Simulation summary

At the r2SCAN+rVV10 level, I4/mmm Ca4P2O(001) on Fd-3m Si(111) shows a shortest distance across of 2.38 Å.
At the r2SCAN+rVV10 level, a cubic Ag3PO4(100)/tetragonal AgLaOS(001) junction shows a shortest distance across of 2.24 Å and an interface dipole of 1.15 eV.
At the r2SCAN+rVV10 level, a W(110) (Im-3m)/cubic La2Zr2O7(110) junction shows a shortest distance across of 1.89 Å and an interface dipole of 2.04 eV.
According to r2SCAN+rVV10, a TiSi2(001) (Fddd)/orthorhombic Sb2Se3(100) junction has a shortest distance across of 2.35 Å and an interface dipole of -0.893 eV.
According to r2SCAN+rVV10, a cubic C(110)/hexagonal MoTe2(0001) junction, coincidence cell 2 has a shortest distance across of 3.45 Å.
According to r2SCAN+rVV10, a cubic Ag(100)/tetragonal AgLaOS(102) junction has a shortest distance across of 2.28 Å and an interface dipole of 0.304 eV.
According to r2SCAN+rVV10, a tetragonal Fe2B(001)/rhombohedral Sb2Te3(0001) junction has a shortest distance across of 2.57 Å and an interface dipole of 0.259 eV.
At the r2SCAN+rVV10 level, a cubic Ni(100)/tetragonal MnF2(100) junction shows a shortest distance across of 1.96 Å and an interface dipole of -0.688 eV.